aqueous cleavage of the Si-N bond of SiCl(OH)2-NHSiH3 (a cluster model of nitride with leftover Cl) by OH⁻ with N(CH3)4⁺, 3 extra explicit H2O, [preassociated etchant] = 1 M, associative mechanism / ωB97M-V/SMD//B3LYP-D4 (remark: this method missed its lab check; ωB97M-V's Si-N barriers are far below those from measured etch rates) / overall free-energy barrier ΔG‡ (25 °C, largest climb from the reactants or any earlier minimum) 72.0 kJ/mol / log10 of the per-bond transition state theory rate in s⁻¹ at 25 °C with 1 M preformed etchant complex 0.2
RuCp2 adsorbed on fluorinated MgO(111), with 13.1 bridging F per nm², not dissociated, surface concentration 1.09E14 cm-2 / r²SCAN+rVV10 (remark: not checked against measurements) / adsorption energy (negative if bound) -0.39 eV